- Cu2SbSn in Cmmm: r2SCAN meta-GGA D(E) averaged from about 0.2 eV below to about 0.2 eV above EF 0.376 states/eV per atom, mean Fermi speed 10.68 10⁵ m/s
- SrScS2 in Imma, C2/m order: DFT (PBEsol) bulk elastic modulus 76 GPa
- Cd2GeO4 in I4/mmm, no. 139: r2SCAN meta-GGA median ħω of optical transitions 8.470 eV
- C18H18Cl2N2O2 in P-1, no. 2, -3% biaxial strain in the (010) plane, other dimensions held: r2SCAN+D3(BJ) conduction-band effective mass 2.69 m₀